Fr₂AsOF₅ (I4mm, no. 107), neutral F vacancy (site 1 of 2), 36-atom cell; r2SCANh (remark: doubtful); computed largest gap near E_F 2.409 eV
Li₈Te₃SeO₁₆ (P2, no. 3); PBEsol; isotropic aggregate V_S 3.136 km s⁻¹; elastic Debye temperature θ_D 471.9 K
BaIrAl₂In₂ (Pmc2₁, no. 26); LDA (remark: doubtful: it includes the strain energy of another functional's geometry); mixing energy relative to BaIrIn₄ and BaIrAl₄ in the Pmma structure 62.34 meV per atom
Cs₂PtF₄Cl₂ (I4/mmm, no. 139), Rb at the Cs position, 1 in 8; MACE-MPA-0+D3(BJ) (machine-learned potential); substitution energy 0.13 eV
Sr2Bi2Cu2S4TeSe (Amm2); r2SCAN; mean separation ⟨d⟩ between tellurium and its 2 closest neighbors 2.638 angstrom
BaPdInSn2 (I4mm); MACE-MPA-0 (machine-learned potential); mean atomic volume 28.0 A^3/atom
YScGa (Pnma); PBEsol; E_f -0.51 eV atom⁻¹
La₃Ni₂N₃P₂(100) surface (I4/mmm, no. 139), 7.5 Å film; vdW-DF3-opt2; work function φ 3.18 eV
UB₁₂(001) surface (Fm3̄m, no. 225), 11.1 Å film; MS-PBEl; density of electronic states g(E) within roughly 0.2 eV on either side of the Fermi level 0.387 states/eV per atom
HfNi₂B₂(100) surface (I4/mmm, no. 139), 6.8 Å film; HSE06; density of electronic states g(E) within roughly 0.2 eV on either side of the Fermi level 0.707 states/eV per atom
MoGaO₄ (I4₁md, no. 109); r2SCAN; E_f -2.07 eV atom⁻¹
Pd₈ON₁₅ (P1, no. 1), far pair; HSE06; computed HOMO-LUMO gap 0.000 eV
InSnBi(112̄0) surface (P3m1, no. 156), 6.8 Å film; HSE12s (remark: doubtful: it includes the strain energy of another functional's geometry); surface energy 0.25 J/m^2
Ti₂TaMo₆(010) surface (C2/m, no. 12), 19.8 Å film; PBEsol; surface energy 2.98 J/m^2
Co2FeAl (Fm-3m), Li substituting for Co, 25% Li; PBEsol+DMFT; largest screened d-shell local moment in the paramagnetic phase 2.420 Bohr magnetons; max. d-shell μ_inst 2.661 Bohr magnetons
Mg₃ZrCu₈ (P3m1, no. 156); HSE12s; density of electronic states g(E) within roughly 0.4 eV on either side of the Fermi level 0.362 states/eV per atom
Ti5GeSb2 (I4/mcm), (101) surface, 4.6 Å film; BEEF-vdW; work function φ 4.37 eV
Mg4La2PtLi (Pm); BEEF-vdW; density of electronic states g(E) within roughly 0.4 eV on either side of the Fermi level 0.688 states/eV per atom
SrAg2SeTe (P3m1), neutral Se-on-Ag antisite (next to 3 Ag, 3 Se and 1 Te), 30-atom cell, from the pure elements; PBEsol; E_form 1.14 eV
Ti₃Nb₂C₄(001) surface (C2/m, no. 12), 19.6 Å film; HSE06 (remark: doubtful: it includes the strain energy of another functional's geometry); surface energy 2.61 J/m^2
ordered CdSe₀.₇₅Te₀.₂₅ (Amm2, no. 38), S at the Te position, 1 in 4; HISS; computed largest gap near E_F 1.640 eV; computed HOMO-LUMO gap 1.640 eV
MgZrN₂, (001)-cut slab, about 11 Å thick ({11-20} on the underlying hexagonal axes), with Cd for the outermost Mg; HSE06; computed E_g^dir 2.412 eV
ordered Pb₄Se₁.₅S₁.₅ (C2/m, no. 12); LDA; density of electronic states g(E) within roughly 0.4 eV on either side of the Fermi level 0.356 states/eV per atom
RhPt(101̄1) surface (R3̄m, no. 166), 9.4 Å film; r2SCAN; surface energy 2.17 J/m^2
Hf2Ir (I4/mmm), (100) surface, 8.1 Å film; LDA; density of electronic states g(E) within roughly 0.2 eV on either side of the Fermi level 1.115 states/eV per atom
Sc₄HfNi₅(110) surface (P4/mmm, no. 123), 8.8 Å film; PBEsol; work function φ 3.58 eV
SnTe (Pnma, no. 62), Ge at the Sn position, 1 in 16; LDA (remark: doubtful: it includes the strain energy of another functional's geometry); substitution energy 0.45 eV
ScTiGe₄, (010)-cut slab, about 9 Å thick (on the ordered crystal's own axes), with Y for the outermost Sc; HSE06; net magnetic moment μ 0.07 μB per atom
Sn₄Zn₄Te₃Se₅ (Cmm2, no. 35); rev-vdW-DF2 (remark: doubtful: the cell and its end members may not have kept one structure); mixing energy relative to SnZnSe₂ and SnZnTe₂ in the Pmn21 structure 20.11 meV per atom
LiCa₅Zn₅Sn (Imm2, no. 44); r2SCAN; E_f -0.28 eV atom⁻¹
Hf₅Co₂Pt (Fmmm, no. 69); HSE12s; density of electronic states g(E) within roughly 0.4 eV on either side of the Fermi level 0.804 states/eV per atom
Cd₂HgZn₃Se₆ (P3m1, no. 156), Sb at the Cd position (site 2 of 2), 12.5% Sb; r2SCAN (remark: doubtful: the moment doesn't fit the electron count, so bands are partly filled on this k-mesh); computed largest gap near E_F 0.655 eV; computed HOMO-LUMO gap 0.000 eV